DFT results

## Lu2C2O7 (C2/m)
PBEsol results
ρ: 7.099 g/cc
average nearest-neighbour interatomic distance: 1.524 angstrom
a-axis lattice constant: 6.539 angstrom
unit-cell parameter b: 8.332 angstrom
lattice constant c: 4.242 angstrom
cell angle beta (conventional cell): 100.4 deg

## Mg2AsI (R3m)
PBEsol results
ρ: 3.330 g/cc
average nearest-neighbour interatomic distance: 2.609 angstrom
a-axis lattice constant: 4.420 angstrom
Mg-site bond distance averaged over the first neighbor shell: 2.534 angstrom

## sodium bismuth oxide NaBiO2 (No. 12)
PBE results
ρ: 6.063 g/cc
average nearest-neighbour interatomic distance: 2.197 angstrom
a-axis lattice constant: 13.06 angstrom
unit-cell parameter b: 3.452 angstrom
lattice constant c: 6.439 angstrom
cell angle beta (conventional cell): 94.99 deg

## ordered CGe0.5Si2.5 (No. 8)
PBEsol results
ρ: 3.259 g/cc
average nearest-neighbour interatomic distance: 1.910 angstrom
a-axis lattice constant: 7.073 angstrom
unit-cell parameter b: 7.038 angstrom
lattice constant c: 4.856 angstrom
cell angle beta (conventional cell): 91.86 deg

## CaMg3 intermetallic (No. 225)
r²SCAN results
ρ: 1.812 g/cc
average nearest-neighbour interatomic distance: 3.228 angstrom
a-axis lattice constant: 7.454 angstrom
mean distance d_avg of the 12 nearest atoms from the Mg site: 3.394 angstrom

## barium lead titanium oxide BaPbTi2O6 (No. 38)
PBEsol results
ρ: 7.009 g/cc
average nearest-neighbour interatomic distance: 2.037 angstrom
a-axis lattice constant: 3.922 angstrom
unit-cell parameter b: 7.863 angstrom
lattice constant c: 8.239 angstrom
mean distance d_avg of the 12 nearest atoms from the Pb site: 2.844 angstrom

## ordered In0.25Ga0.5Al0.25P (No. 8)
PBEsol results
ρ: 3.923 g/cc
average nearest-neighbour interatomic distance: 2.378 angstrom
a-axis lattice constant: 14.54 angstrom
unit-cell parameter b: 3.916 angstrom
lattice constant c: 6.790 angstrom
cell angle beta (conventional cell): 117.5 deg

## indium aluminum nitride In2AlN3 (No. 12)
r²SCAN results
ρ: 7.280 g/cc
average nearest-neighbour interatomic distance: 2.140 angstrom
a-axis lattice constant: 10.04 angstrom
unit-cell parameter b: 4.491 angstrom
lattice constant c: 6.362 angstrom
cell angle beta (conventional cell): 108.2 deg

## Te2MoO9 (No. 123)
PBEsol results
ρ: 5.000 g/cc
average nearest-neighbour interatomic distance: 1.894 angstrom
a-axis lattice constant: 3.799 angstrom
mean distance d_avg of the 6 nearest atoms from the Te site: 1.903 angstrom

## ordered SrZr0.5Ti0.5O3 (No. 87)
PBE results
ρ: 5.178 g/cc
average nearest-neighbour interatomic distance: 2.122 angstrom
a-axis lattice constant: 5.681 angstrom
lattice constant c: 8.154 angstrom
mean distance d_avg of the 6 nearest atoms from the Ti site: 1.981 angstrom

## TiO2 (titanium dioxide) (No. 137)
LDA results
ρ: 4.734 g/cc
average nearest-neighbour interatomic distance: 1.885 angstrom
a-axis lattice constant: 3.343 angstrom
lattice constant c: 5.013 angstrom
mean distance d_avg of the 8 nearest atoms from the Ti site: 2.112 angstrom
lab value: TiO2 (rutile, P42/mnm): density = 4.23 g/cm³

## Nb12Pt2AgAl (P2/m)
PBE results
ρ: 9.698 g/cc
average nearest-neighbour interatomic distance: 2.659 angstrom
a-axis lattice constant: 7.350 angstrom
unit-cell parameter b: 5.184 angstrom
lattice constant c: 7.370 angstrom
cell angle beta (conventional cell): 90.13 deg